* HfTa2Ti3N6 in P-6m2: DFT-PBEsol (remark: doubtful) phonon contribution to the c-axis resistivity at 300 K 26.04 uOhm cm
* In2NSb in P3m1, on the lattice of In2NAs: DFT (r2SCAN) electronic density of states near the Fermi level (within about 0.4 eV) 0.243 states/eV per atom
* cesium hexafluoroiodate(V) in R-3, -2% biaxial strain in the (10-10) plane: PET-MAD-S 1.6 (machine-learned potential) total energy per atom referenced to zero strain 1.653 meV per atom, average of the two in-plane principal stresses (tension taken as positive) -0.747 GPa
* Pd7Ga in Fm-3m, on the lattice of Pd7Sn: GFN1-xTB (tight binding) frequency of the lowest Γ-point optical mode (negative values denote imaginary frequencies) 64.01 cm⁻¹
* Ga2AlB2Sb5 in R3m: hybrid DFT (HSE06) (remark: doubtful: the gap is so narrow that the bands may be inverted) harmonic mean of the directional hole effective masses 0.146 m_e
* K2InBiCl6 in R3: DFT-PBEsol mean atomic volume 33 Å^3/atom
* W5Nb3 in P-4m2, on the lattice of W5Mo3: HISS calculated energy band gap 0.0 eV
* chalcopyrite MgGeSb2, at 1.5 GPa: Hartree-Fock+SOC frequency of the lowest Γ-point optical mode (negative values denote imaginary frequencies) 73.16 cm⁻¹